| compound | case | method | remark | result |
|---|---|---|---|---|
| W(110), with half a layer of O in threefold hollows (2×1) | surface W atom (bonded to O and 10 W, and to Cl of the adsorbate; 1.2 Å below the adsorbate-free surface's top heavy atom; one of 3 alike) beside reacted HfCl4 (split into Cl3Hf (on O and W) and Cl (on W)), coverage 0.88 per nm² | r2SCAN+rVV10 | other products may be lower | d(W–O) 2.07 Å; min. W-W bond distance 2.63 Å; W-W bond length (max) 3.24 Å; W–Cl(ads) bond length 2.68 Å |
| product complex of the gas-phase reaction CoCp2 + SiF(OSiH3)3 → CoCpF + Si(OSiH3)3(cyclo[CHCHCHCHCH]) | doublet; second reactant: a molecular model of a fluoride; surface modeled: silica | ωB97X-D3(BJ) | - | r_Co–C (bond cleaved in the reaction) 2.13 Å; Mayer bond order (MBO) of the Co–C bond cleaved during the reaction 1.00; r_Si–F (bond cleaved in the reaction) 2.61 Å; Mayer bond order (MBO) of the Si–F bond cleaved during the reaction 0.07; Co-F internuclear distance for the bond formed in going from reactants to products 1.82 Å; Mayer bond order of the new Co–F bond made by the reaction 0.57 |